First-principles data

Crystal; Symmetry; Functional; Result
wolframite-type InTaO₄; -; Boltzmann equation in r2SCAN; "share of the lattice thermal conductivity that is tunnelling between modes at 300 K by the Boltzmann equation in r2SCAN 2.60 %; ratio of the best direction's lattice thermal conductivity to the worst's at 300 K by the Boltzmann equation in r2SCAN 1.68; lattice thermal conductivity in r2SCAN at 300 K in the worst direction 9.50 W/(m K); mean width of the phonons, as a share of their frequency, at 300 K by the Boltzmann equation in r2SCAN 1.42 %; mean lattice thermal conductivity at 300 K by the Boltzmann equation in r2SCAN 12.76 W/(m K)"
tetragonal Al₂GeTe; No. 122; Boltzmann equation in r2SCAN+rVV10; "share of the lattice thermal conductivity that is tunnelling between modes at 300 K by the Boltzmann equation in r2SCAN 0.65 %; ratio of the best direction's lattice thermal conductivity to the worst's at 300 K by the Boltzmann equation in r2SCAN 1.09; lattice thermal conductivity in its worst direction at 300 K by the Boltzmann equation in r2SCAN 21.50 W/(m K); mean width of the phonons, as a share of their frequency, at 300 K by the Boltzmann equation in r2SCAN 0.72 %; mean lattice thermal conductivity at 300 K by the Boltzmann equation in r2SCAN 22.76 W/(m K)"
triclinic TbSbO₄; No. 2; Boltzmann equation in r2SCAN; "share of the lattice thermal conductivity that is tunnelling between modes at 300 K by the Boltzmann equation in r2SCAN 6.89 %; ratio of the best direction's lattice thermal conductivity to the worst's at 300 K by the Boltzmann equation in r2SCAN 1.55; lattice thermal conductivity in r2SCAN at 300 K in the worst direction 3.95 W/(m K); mean width of the phonons, as a share of their frequency, at 300 K by the Boltzmann equation in r2SCAN 1.51 %; mean lattice thermal conductivity at 300 K by the Boltzmann equation in r2SCAN 5.37 W/(m K)"
AgSbTeO6; P-31c; Boltzmann equation in r2SCAN; "share of the lattice thermal conductivity that is tunnelling between modes at 300 K by the Boltzmann equation in r2SCAN 5.47 %; ratio of the best direction's lattice thermal conductivity to the worst's at 300 K by the Boltzmann equation in r2SCAN 5.09; lattice thermal conductivity in its worst direction at 300 K by the Boltzmann equation in r2SCAN 1.11 W/(m K); mean width of the phonons, as a share of their frequency, at 300 K by the Boltzmann equation in r2SCAN 1.45 %; mean lattice thermal conductivity at 300 K by the Boltzmann equation in r2SCAN 4.15 W/(m K)"
monoclinic Ca₂(O₂)Cl₂; No. 12; Boltzmann equation in r2SCAN+rVV10; "share of the lattice thermal conductivity that is tunnelling between modes at 300 K by the Boltzmann equation in r2SCAN 4.02 %; mean width of the phonons, as a share of their frequency, at 300 K by the Boltzmann equation in r2SCAN 2.50 %"
monoclinic FeSb₄; No. 12; Boltzmann equation in r2SCAN; "share of the lattice thermal conductivity that is tunnelling between modes at 300 K by the Boltzmann equation in r2SCAN 0.46 %; mean width of the phonons, as a share of their frequency, at 300 K by the Boltzmann equation in r2SCAN 0.85 %"
tetragonal Ag₂BeSiS₄; No. 82; Boltzmann equation in r2SCAN; "share of the lattice thermal conductivity that is tunnelling between modes at 300 K by the Boltzmann equation in r2SCAN 13.63 %; ratio of the best direction's lattice thermal conductivity to the worst's at 300 K by the Boltzmann equation in r2SCAN 1.26; lattice thermal conductivity in its worst direction at 300 K by the Boltzmann equation in r2SCAN 1.20 W/(m K); mean width of the phonons, as a share of their frequency, at 300 K by the Boltzmann equation in r2SCAN 3.65 %; mean lattice thermal conductivity at 300 K by the Boltzmann equation in r2SCAN 1.41 W/(m K); mean lattice thermal conductivity in r2SCAN at 300 K in grains of 20 nm 0.927 W/(m K)"
tetragonal CaCd₂ZnSe₄; No. 121; Boltzmann equation in r2SCAN+rVV10; "share of the lattice thermal conductivity that is tunnelling between modes at 300 K by the Boltzmann equation in r2SCAN 7.30 %; ratio of the lattice thermal conductivity in r2SCAN with dispersion forces at 300 K in the best direction to that in the worst 1.14; lattice thermal conductivity in r2SCAN with dispersion forces at 300 K in the worst direction 1.69 W/(m K); mean width of the phonons, as a share of their frequency, in r2SCAN with dispersion forces at 300 K 2.8 %; mean lattice thermal conductivity at 300 K by the Boltzmann equation in r2SCAN 1.85 W/(m K)"
InAlSb2; P-4m2; Boltzmann equation in r2SCAN; "share of the lattice thermal conductivity that is tunnelling between modes at 300 K by the Boltzmann equation in r2SCAN 0.21 %; ratio of the best direction's lattice thermal conductivity to the worst's at 300 K by the Boltzmann equation in r2SCAN 1.29; lattice thermal conductivity in r2SCAN at 300 K in the worst direction 14.2 W/(m K); mean width of the phonons, as a share of their frequency, at 300 K by the Boltzmann equation in r2SCAN 0.51 %; mean lattice thermal conductivity at 300 K by the Boltzmann equation in r2SCAN 17.05 W/(m K)"
tetragonal Cd₄BeTe₅; No. 82; Boltzmann equation in r2SCAN; "share of the lattice thermal conductivity that is tunnelling between modes at 300 K by the Boltzmann equation in r2SCAN 2.24 %; ratio of the best direction's lattice thermal conductivity to the worst's at 300 K by the Boltzmann equation in r2SCAN 1.16; lattice thermal conductivity in its worst direction at 300 K by the Boltzmann equation in r2SCAN 3.48 W/(m K); mean width of the phonons, as a share of their frequency, at 300 K by the Boltzmann equation in r2SCAN 1.33 %; mean lattice thermal conductivity at 300 K by the Boltzmann equation in r2SCAN 3.86 W/(m K); mean lattice thermal conductivity in r2SCAN at 300 K in grains of 20 nm 0.846 W/(m K)"
AgCu2PS4; Pmn21; Boltzmann equation in r2SCAN; "share of the lattice thermal conductivity that is tunnelling between modes at 300 K by the Boltzmann equation in r2SCAN 13.00 %; ratio of the lattice thermal conductivity in r2SCAN at 300 K in the best direction to that in the worst 1.13; lattice thermal conductivity in r2SCAN at 300 K in the worst direction 1.17 W/(m K); mean width of the phonons, as a share of their frequency, in r2SCAN at 300 K 5.0 %; mean lattice thermal conductivity at 300 K by the Boltzmann equation in r2SCAN 1.25 W/(m K)"
chalcopyrite AgAlTe₂; -; Boltzmann equation in r2SCAN+rVV10; "share of the lattice thermal conductivity that is tunnelling between modes at 300 K by the Boltzmann equation in r2SCAN 5.74 %; ratio of the best direction's lattice thermal conductivity to the worst's at 300 K by the Boltzmann equation in r2SCAN 1.08; lattice thermal conductivity in its worst direction at 300 K by the Boltzmann equation in r2SCAN 1.42 W/(m K); mean width of the phonons, as a share of their frequency, at 300 K by the Boltzmann equation in r2SCAN 2.73 %; mean lattice thermal conductivity at 300 K by the Boltzmann equation in r2SCAN 1.49 W/(m K); mean lattice thermal conductivity in r2SCAN with dispersion forces at 300 K in grains of 20 nm 0.644 W/(m K)"
Ge3TeSe2; P3m1; Boltzmann equation in r2SCAN+rVV10; "share of the lattice thermal conductivity that is tunnelling between modes at 300 K by the Boltzmann equation in r2SCAN 10.20 %; ratio of the best direction's lattice thermal conductivity to the worst's at 300 K by the Boltzmann equation in r2SCAN 2.07; lattice thermal conductivity in r2SCAN with dispersion forces at 300 K in the worst direction 1.231 W/(m K); mean width of the phonons, as a share of their frequency, in r2SCAN with dispersion forces at 300 K 3.0 %; mean lattice thermal conductivity at 300 K by the Boltzmann equation in r2SCAN 2.11 W/(m K)"
tetragonal MgHg₂CdS₄; No. 121; Boltzmann equation in r2SCAN; "share of the lattice thermal conductivity that is tunnelling between modes at 300 K by the Boltzmann equation in r2SCAN 11.54 %; ratio of the best direction's lattice thermal conductivity to the worst's at 300 K by the Boltzmann equation in r2SCAN 1.81; lattice thermal conductivity in r2SCAN at 300 K in the worst direction 0.69 W/(m K); mean width of the phonons, as a share of their frequency, at 300 K by the Boltzmann equation in r2SCAN 3.45 %; mean lattice thermal conductivity at 300 K by the Boltzmann equation in r2SCAN 1.06 W/(m K)"
FeZrSbO6; P312; Boltzmann equation in r2SCAN; "share of the lattice thermal conductivity that is tunnelling between modes at 300 K by the Boltzmann equation in r2SCAN 2.80 %; mean width of the phonons, as a share of their frequency, at 300 K by the Boltzmann equation in r2SCAN 1.59 %"
tetragonal ZnIn₂SnP₄; No. 121; Boltzmann equation in r2SCAN; "share of the lattice thermal conductivity that is tunnelling between modes at 300 K by the Boltzmann equation in r2SCAN 0.18 %; ratio of the best direction's lattice thermal conductivity to the worst's at 300 K by the Boltzmann equation in r2SCAN 1.02; lattice thermal conductivity in its worst direction at 300 K by the Boltzmann equation in r2SCAN 38.25 W/(m K); mean width of the phonons, as a share of their frequency, at 300 K by the Boltzmann equation in r2SCAN 0.33 %; mean lattice thermal conductivity at 300 K by the Boltzmann equation in r2SCAN 38.48 W/(m K)"